{"formula": "the reaction CH2CH* + O* → CH2C* + OH* on W(110)", "xc": "r²SCAN+rVV10//rev-vdW-DF2", "remark": "not checked against measurements", "ΔE_r (each adsorbed species calculated separately) [eV]": 1.10}
{"formula": "amorphous InGaZnO4 of low density (5.53 g/cm³)", "case": "Zn atom (bonded to 5 O at 1.92 to 2.30 Å), defect-free, quenched sample 5", "xc": "DFT-r2SCAN", "remark": "such values missed their lab check; a learned potential made the glass", "⁶⁷Zn C_Q [MHz]": 16.5, "quadrupole asymmetry parameter η": 0.40}
{"formula": "gas-phase dissociative ionization e⁻ + SH(OEt) → SH⁺ + OEt + 2 e⁻", "xc": "r²SCAN-D4//ωB97X-D3(BJ)", "remark": "not checked against measurements; a structure keeps a stray imaginary mode", "0 K thermochemical limit for the reaction [eV]": 12.67}
{"formula": "amorphous oxide of In and Ga in the atomic ratio 3:1", "case": "O atom (bonded to 3 In; 2.87 Å from the defect) at interstitial H (charge +1; as a hydroxyl; nearest metals In at 2.5 Å, In at 2.7 Å, In at 2.7 Å, In at 2.9 Å and In at 3.0 Å)", "xc": "LAK on r²SCAN geometries", "remark": "such values missed their lab check; a learned potential made the glass; includes a lasting rearrangement of the glass", "¹⁷O QCC (C_Q) [MHz]": 5.35}
{"formula": "magnesium aluminum oxide spinel", "case": "As at an interstitial site (As_i), best-case growth conditions for incorporation, μ_As = 0 eV with the elemental standard state as zero", "xc": "r²SCAN with HSE06 band edges", "remark": "a lower state may be missing; the guest may have taken a host atom's site; an unsure finite-size correction; not checked against measurements", "E_form at the VBM (q = -3) [eV]": 25.66}
{"formula": "bare (0001) face of ruthenium", "case": "reaction [C4H9S]* + MoO2Cl2 → Cl* + [C4H9S]MoO2Cl* at a full inhibitor layer of butanethiol (bound by BuSH → C4H9S* + ½ H2; 5.7 per nm²), simulation cell cross-section 1.57 nm²", "xc": "optB88-vdW//r²SCAN+rVV10", "remark": "not checked against measurements; from a constrained structure, not a true saddle; the top may be a constrained point on the way into the layer", "transition-state energy relative to the separated reactants [eV]": 1.91}
{"formula": "non-crystalline In–Ga–Zn oxide with [In]:[Ga]:[Zn] = 1:2:1", "case": "O atom (bonded to 1 In, 1 Ga and 2 Zn at 1.88 to 2.35 Å), melt-quench model no. 3, without defects", "xc": "DFT-r2SCAN", "remark": "such values missed their lab check; a learned potential made the glass", "¹⁷O QCC (C_Q) [MHz]": 1.60, "quadrupole asymmetry parameter η": 0.78}
{"formula": "electron-impact cracking of CoO(OH) gas to CoO⁺ + OH + 2e⁻", "xc": "r²SCAN-D4//ωB97X-D3(BJ)", "remark": "not checked against measurements", "0 K thermochemical limit for the reaction [eV]": 12.69}
{"formula": "wurtzite GaN", "sg": "P63mc", "case": "Zn on Ga's site next to interstitial H, charge 0, C3v symmetry, local vibrational mode: the 3rd highest of 3, mostly of atoms other than the defect's H, in a phonon gap", "xc": "DFT-r2SCAN", "fractional contribution to the kinetic energy of the mode from one nitrogen atom located 1.01 Å from the defect hydrogen": 0.70, "proportion of the vibrational mode's kinetic energy localised on the hydrogen of the defect": 0.04}
{"formula": "freestanding (111)-oriented monoclinic Hf0.5Zr0.5O2 (P21/c) thin film with a thickness of 5 cation layers", "case": "alternating Hf and Zr planes, 1×2 supercell, clean surfaces", "xc": "r²SCAN+rVV10", "remark": "not checked against measurements", "avg. bond length of surface O (CN = 2) [Å]": 2.00, "Bader partial charge averaged over surface oxygen atoms bridging 2 cations [e]": -1.26, "avg. bond length of surface O (CN = 3) [Å]": 2.15, "Bader partial charge averaged over surface oxygen atoms bridging 3 cations [e]": -1.33, "avg. bond length of surface O (CN = 4) [Å]": 2.21, "Bader partial charge averaged over surface oxygen atoms bridging 4 cations [e]": -1.35}
{"formula": "alpha-aluminum oxide", "case": "Sb incorporated on the Al sublattice (Sb_Al), total spin moment of 1 μB in the -1 charge state and 0 μB in the -2 charge state", "xc": "HISS", "remark": "such values missed their lab check", "Franck–Condon shift d_FC in charge state -1, from the geometry of charge state -2 [eV]": 1.67, "Huang–Rhys factor in charge state -1, starting from the geometry of charge state -2": 35, "effective phonon energy ħΩ in charge state -1, along the -1/-2 configuration coordinate [meV]": 41, "Franck–Condon shift d_FC in charge state -2, from the geometry of charge state -1 [eV]": 1.59, "Huang–Rhys factor in charge state -2, starting from the geometry of charge state -1": 32, "effective phonon energy ħΩ in charge state -2, along the -1/-2 configuration coordinate [meV]": 42}
{"formula": "gaseous Co2(C8H12O)(CO)6 (C8H12O has SMILES C#CC1(O)CCCCC1)", "case": "from the crystal with space group P-1, 4 formula units per primitive cell", "xc": "rev-vdW-DF2", "dipole moment [D]": 3.12, "average Co–C bond length [Å]": 1.855, "mean bridged Co-Co distance [Å]": 2.463}
{"formula": "non-crystalline In–Ga–Zn oxide with [In]:[Ga]:[Zn] = 1:1:4", "case": "O atom (bonded to 4 Zn; 2.67 Å from the defect) at an O vacancy (charge +2; the missing O was bonded to 1 Ga and 3 Zn; nearest metals Zn at 1.8 Å, Zn at 2.3 Å, Zn at 2.3 Å, Ga at 2.3 Å and Ga at 3.2 Å)", "xc": "LAK on r²SCAN geometries", "remark": "such values missed their lab check; a learned potential made the glass; includes a lasting rearrangement of the glass", "¹⁷O QCC (C_Q) [MHz]": -2.58}
{"formula": "H2O adsorbate on Ge(111) with a complete Ge–Cl termination layer", "case": "molecular adsorbate, areal density 0.80 nm⁻²", "xc": "HSE06-D3//r²SCAN+rVV10", "remark": "not checked against measurements", "ΔE_ads (negative means binding) [eV]": -0.12}
{"formula": "Nb adatom on the Al-terminated (101) surface of tetragonal Al3Nb (Strukturbericht D0_22)", "case": "ideal bulk truncation, energetically most favorable termination", "xc": "DFT-PBEsol", "remark": "not checked against measurements; its lowest form is Nb on Al's site plus Al adatom; this ideal face wouldn't be stable in equilibrium", "E_f^eff at 300 °C (relative to stoichiometric bulk) [eV]": 0.90}
{"formula": "amorphous oxide of Ga and Zn in the atomic ratio 5:1", "case": "O atom (bonded to 3 Ga; to 2 Ga and 1 Zn without the defect; 2.62 Å from the defect) at interstitial H (charge -1; as a hydroxyl; nearest metals Ga at 2.5 Å, Ga at 2.6 Å, Ga at 2.6 Å, Ga at 2.7 Å and Ga at 2.8 Å)", "xc": "DFT-r2SCAN", "remark": "such values missed their lab check; a learned potential made the glass; metals trap two of the electrons, and in HSE06 such forms are almost never as stable as charge +1", "¹⁷O QCC (C_Q) [MHz]": 4.26, "quadrupole asymmetry parameter η": 0.60}